Computed values

HISS run on an As dangling bond (backed by one As, one Ga and one In) with O in place of the As near the interface of Al2O3 on As-terminated In0.5Ga0.5As(001), 0.9 Å into the In0.5Ga0.5As from interface 1, the upper As-terminated (001) face of In0.5Ga0.5As against Al2O3 (remark: one site in one model; includes a wider rearrangement of the stack; the same calculation in HSE06 missed its lab check) finished: transition level above valence band of In0.5Ga0.5As (0/-2) = 0.33 eV